## Ti₂CoSb (P2₁/m, No. 11)
BEEF-vdW results
mean density of states in a window of roughly ±0.4 eV centred on E_F: 0.880 states/eV per atom

## HfZrCoNi (Amm2)
GGA-PBEsol results
mean density of states in a window of roughly ±0.4 eV centred on E_F: 0.784 states/eV per atom

## Cr₄CoRh (Pmma, No. 51), 2 + 2 superlattice
TM results
remark: doubtful: the cells may be in different spin or electronic states, so their differences needn't come from the stated change
mean density of states in a window of roughly ±0.4 eV centred on E_F: 0.922 states/eV per atom

## ZnSnGePAs (P1, No. 1)
GGA-PBEsol results
mean density of states in a window of roughly ±0.4 eV centred on E_F: 0.100 states/eV per atom

## V₆AlGa (Pm3̄, No. 200), 1 + 1 superlattice
r²SCAN results
mean density of states in a window of roughly ±0.4 eV centred on E_F: 1.173 states/eV per atom
electron spin polarization in an energy window around E_F: -18.18 %
maximum local spin moment: 0.480 μ_B

## NbMoB₄ (P6/mmm, No. 191), 1 + 1 superlattice
TPSS results
mean density of states in a window of roughly ±0.4 eV centred on E_F: 0.403 states/eV per atom

## Ta₃Rh (Pm3̄n, No. 223)
HSE06 results
mean density of states in a window of roughly ±0.4 eV centred on E_F: 0.409 states/eV per atom

## Ir₄Rh (I4/m, No. 87)
r²SCAN results
mean density of states in a window of roughly ±0.4 eV centred on E_F: 0.998 states/eV per atom

## Au2Ga (I4/mmm)
HSE06 results
mean density of states in a window of roughly ±0.4 eV centred on E_F: 0.247 states/eV per atom

## Y₈ON (C2, No. 5), 1 + 1 superlattice
r²SCAN results
mean density of states in a window of roughly ±0.4 eV centred on E_F: 1.255 states/eV per atom

## Mg₂YSiGe (Cmmm, No. 65), 1 + 1 superlattice
rSCAN results
mean density of states in a window of roughly ±0.4 eV centred on E_F: 0.406 states/eV per atom

## Nb₂V₂PdIn (Cmm2, No. 35), 2 + 2 superlattice
GGA-PBEsol results
mean density of states in a window of roughly ±0.4 eV centred on E_F: 0.825 states/eV per atom

## Hf₃Nb₃Si₂ (R3̄, No. 148), 2 + 2 superlattice
r²SCAN results
mean density of states in a window of roughly ±0.4 eV centred on E_F: 0.932 states/eV per atom

## C49-TiSi₂
rVV10 results
mean density of states in a window of roughly ±0.4 eV centred on E_F: 0.293 states/eV per atom

## TiSnSe₂S₂ (P2/m, No. 10), 2 + 2 superlattice
SCAN+rVV10 results
mean density of states in a window of roughly ±0.4 eV centred on E_F: 0.200 states/eV per atom

## AgLaPt₂Al₂ (P3̄m1, No. 164)
HSE06 results
mean density of states in a window of roughly ±0.4 eV centred on E_F: 0.408 states/eV per atom

## CaFe₂Ni₃ (P6/mmm, No. 191)
r²SCAN results
mean density of states in a window of roughly ±0.4 eV centred on E_F: 0.516 states/eV per atom
electron spin polarization in an energy window around E_F: -51.91 %
maximum local spin moment: 2.981 μ_B

## FeCo2Ir2ZnGa2 (P4mm), 1 + 1 superlattice
LDA results
mean density of states in a window of roughly ±0.4 eV centred on E_F: 0.515 states/eV per atom
electron spin polarization in an energy window around E_F: -15.89 %
G_VRH: 104.0 GPa
VRH Young's modulus: 273.6 GPa
highest Gamma-point phonon wavenumber of the calculated cell: 283.6 cm^-1
maximum local spin moment: 2.760 μ_B

## Fe₂Co₄ZnSi (P4/nmm, No. 129), 2 + 2 superlattice
r²SCAN-L results
mean density of states in a window of roughly ±0.4 eV centred on E_F: 0.346 states/eV per atom
electron spin polarization in an energy window around E_F: 15.42 %
maximum local spin moment: 2.754 μ_B

## TaNbS₄ (R3m, No. 160), 2 + 2 superlattice
rVV10 results
mean density of states in a window of roughly ±0.4 eV centred on E_F: 0.576 states/eV per atom

## SrNi2Ge (Pmmn)
LDA results
remark: doubtful: the average over energy may be far from the value at the Fermi level itself, and can even change the other way
mean density of states in a window of roughly ±0.4 eV centred on E_F: 0.509 states/eV per atom

## Ru3AsP (P3m1), 3 + 3 superlattice
HSE06 results
mean density of states in a window of roughly ±0.4 eV centred on E_F: 0.387 states/eV per atom

## MoSi (Pnma, No. 62)
AM05 results
remark: doubtful: the average over energy may be far from the value at the Fermi level itself, and can even change the other way
mean density of states in a window of roughly ±0.4 eV centred on E_F: 0.460 states/eV per atom

## TaCoNiAl (P3m1, No. 156), 3 + 3 superlattice
PBEsol+SOC results
mean density of states in a window of roughly ±0.4 eV centred on E_F: 0.650 states/eV per atom
maximum local spin moment: 0.907 μ_B
highest atom-resolved orbital moment m_L in absolute value: 0.055 μ_B